Computed values

At the r2SCAN+rVV10 level, Zn substituting for Ni in BiNiF6 (R-3) (1 in 4) (remark: doubtful: the cells may differ in a second way, such as a distortion that only some of them made, so their differences needn't come from the stated change) shows a substitution energy of -0.80 eV.
According to PBEsol, LiSnS2 (11-20) (R-3m, rhombohedral) (9.4 Å thick layer) has a density of states within about 0.2 eV of the Fermi level of 0.176 states/eV per atom.
According to r2SCAN+rVV10, RuCo6 (10-11) (R-3, rhombohedral) (4.1 Å thick layer) (remark: doubtful: it includes the strain energy of another functional's geometry) has a surface energy of 2.98 J/m2.
According to SOGGA, a neutral missing Sc atom in Sc3Ru2IrAl3 (P-62m, hexagonal) (27-atom cell, chemical potentials of the pure elements) has a formation energy of 3.81 eV.
According to LDA, Ca2Ag2BiSb (Pmc21) has a formation energy of -0.68 eV/atom.
According to r²SCAN, SrPd4Bi2 (P4_2/mnm, tetragonal) has a formation energy of -0.47 eV/atom.
At the HSE06 level, SnSi5C4Ge2 (Pmm2) shows a density of states within about 0.4 eV of the Fermi level of 0.079 states/eV per atom.
According to r²SCAN, neutral interstitial Sc in Sc6PtTe2 (P31m, trigonal) (27-atom cell, chemical potentials of the pure elements) has a formation energy of 3.39 eV.